| Compound | Space group | System | Theory | Remark | Result |
|---|---|---|---|---|---|
| orthorhombic VGa2O4 | Imma | - | r²SCAN | doubtful: two programs disagree under PBEsol | highest spin magnetic moment among all atomic sites 2.496 μB |
| hexagonal LaAu | P63/mmc | - | HSE12s+SOC | - | mean density of states in a window of roughly ±0.2 eV centred on EF 0.759 states/eV per atom; average band velocity magnitude at EF 2.530 10⁵ m/s |
| tetragonal Ga2Al4P3Sb3 | P-4m2 | P-4m2-ordered, unlike-pair fraction 22% | DFT-LDA | - | computed direct band gap 0.372 eV |
| orthorhombic HfMoNiGa5 | Pmm2 | - | SevenNet-l3i5 (machine-learned potential) | without LO-TO splitting | maximum zone-center phonon frequency (no LO-TO splitting) 228 cm^-1 |
| hexagonal manganese selenide | P63/mmc | - | SOGGA | not the ground state | elastic stiffness constant C12 31.61 GPa; elastic stiffness constant C13 27.12 GPa; elastic stiffness constant C33 91.20 GPa; elastic stiffness constant C44 45.63 GPa; highest spin magnetic moment among all atomic sites 3.491 μB; Poisson's ratio (Hill) 0.213 |
| rock-salt rubidium fluoride | - | uniaxial [001] strain of +1% | r²SCAN | doubtful | direction-averaged hole mass mh (harmonic mean) 2.813 m_0 |
| tetragonal Zr3Pt4Sb4 | I-42m | - | HISS | - | electron effective mass m* 1.16 m_0 |
| tetragonal ordered Mg0.5Cd0.5O | P4/mmm | - | GGA-PBEsol | - | elastic stiffness constant C33 241.0 GPa; elastic stiffness constant C44 72.58 GPa; Poisson's ratio (Hill) 0.297; polycrystalline longitudinal sound velocity 6.365 km s⁻¹; polycrystalline transverse sound velocity 3.417 km s⁻¹; θD from elastic constants 502.0 K |
| trigonal LiAcFeH6 | P3m1 | - | GGA-PBEsol | - | elastic stiffness constant C33 109.6 GPa; elastic stiffness constant C44 16.73 GPa; Poisson's ratio (Hill) 0.323; polycrystalline longitudinal sound velocity 4.229 km s⁻¹; polycrystalline transverse sound velocity 2.162 km s⁻¹; θD from elastic constants 339.5 K |
| trigonal ordered Cd0.75Zn0.25Se0.625Te0.375 | P3m1 | +2.25% shear deformation between [0001] and [1-100] | r²SCAN | - | energy difference ΔE with respect to the unstrained lattice 0.619 meV atom⁻¹; shear stress τ 0.299 GPa |
| monoclinic ordered WSTe0.75Se0.25 | Cm | - | rev-vdW-DF2 | doubtful: the gap is so narrow that the bands may be crossed or inverted | computed direct band gap 0.254 eV |
| monoclinic ordered Zr0.5Hf0.5S1.75Se0.25 | Cm | - | GGA-PBEsol | doubtful: the gap is so narrow that the bands may be inverted | electron effective mass m* 0.22 m_0 |
| AmOCl | P4/nmm | +0.75% uniaxial strain along [110] | r²SCAN | - | net magnetic moment μ 2.00 μ_B/atom |
| cubic AuSbAs | P213 | 2 GPa | PET-OMat-S (machine-learned potential) | - | average volume per atom 22.7 Å³ per atom |
| V2MoSeTe5 | Cm | - | r2SCAN+rVV10 | - | net magnetic moment μ 0.22 μ_B/atom |
| Ir12Co2Ni | I4/m | -0.8% biaxial strain in the (001) plane | rMS-RPBEl | - | mean density of states in a window of roughly ±0.4 eV centred on EF 0.976 states/eV per atom; spin polarization P close to the Fermi level -1.15 %; highest spin magnetic moment among all atomic sites 1.646 μB |
| cubic Hf4BN3 | Pm-3m | - | AM05 | - | bulk modulus K 258 GPa |
| rhombohedral CaIn2GeO6 | R3 | R3-ordered, unlike-pair fraction 60% | r²SCAN | doubtful | direction-averaged hole mass mh (harmonic mean) 3.721 m_0 |
| SiC7 | Cm | - | r²SCAN | - | formation energy per atom 0.40 eV per atom |
| triclinic Ga3AuO6 | P-1 | cell parameters taken from Sc3AuO6 | GGA-PBEsol | - | average nearest-neighbor distance 1.967 Å; mean distance between the Ga site and its first-shell neighbors 2.175 Å |
| Fe2IrB3 | R32 | - | PET-OMat-S (machine-learned potential) | - | softest optical mode frequency at q = 0 (negative if unstable) 229.2 cm^-1 |
| Sr2ZrPt3Sb4 | P-4m2 | -1.2% biaxial strain in the (001) plane | TM | - | average volume per atom 23.5 Å³ per atom |
| CoNi3In2 | Cm | - | HSE | - | computed band gap Eg 0.00 eV |
| trigonal Ca3Mg2Cu2As4 | P-3m1 | - | SevenNet-l3i5 (machine-learned potential) | - | softest optical mode frequency at q = 0 (negative if unstable) 55.43 cm^-1 |
| monoclinic Ir3Pt2Ni | C2/m | - | r2SCAN+rVV10 | - | average volume per atom 13.9 Å³ per atom |
| tetragonal Ru2RhAl3 | P4/mmm | - | BEEF-vdW | - | formation energy per atom -0.83 eV per atom |
| orthorhombic HfRh5 | Cmmm | -0.5% biaxial strain parallel to (001) | r²SCAN | - | a 3.849 Å; lattice constant b 11.68 Å; cell parameter along the c axis 3.888 Å; density 13.17 g/cm^3; average nearest-neighbor distance 2.699 Å; shortest Hf–X distance (X in the first shell) 2.735 Å |
| orthorhombic silver gallium telluride | Amm2 | uniaxial [010] strain of -2.4% | r²SCAN | - | mean density of states in a window of roughly ±0.4 eV centred on EF 0.234 states/eV per atom; energy difference ΔE with respect to the unstrained lattice 1.861 meV atom⁻¹; uniaxial stress (+ tensile, − compressive) -0.847 GPa |
| orthorhombic V4Pd3Pt | Fmm2 | cell parameters taken from Ti4Pd3Pt | AM05 | - | mean density of states in a window of roughly ±0.2 eV centred on EF 1.362 states/eV per atom; spin polarization P close to the Fermi level -18.32 %; highest spin magnetic moment among all atomic sites 0.509 μB |
| Ag2Sn2SiGeSe8 | C2 | -1% biaxial strain in the (010) plane | HSE | - | computed band gap Eg 0.00 eV |
| cubic TiBiO3 | Pm-3m | - | SevenNet-0 (machine-learned potential) | - | polycrystalline longitudinal sound velocity 5.580 km s⁻¹; polycrystalline transverse sound velocity 2.435 km s⁻¹; θD from elastic constants 352.6 K |
| rhombohedral BiInTe3 | R3m | - | GGA-PBEsol | - | mean density of states in a window of roughly ±0.2 eV centred on EF 0.585 states/eV per atom |